Formula; Case; Theory; Shortest adsorbate-surface Cl(ads)···Ru(surf) contact (non-bonded) [Å]; Largest adsorption-induced change in W-Cl bond length [Å]; Largest adsorption-induced change in W-O bond length [Å]
WOCl₄ on H-precovered Ru(0001) at one monolayer, H in fcc hollows; not dissociated, surface concentration 0.99E14 cm-2; r²SCAN+rVV10; 3.73; 0.016; -0.002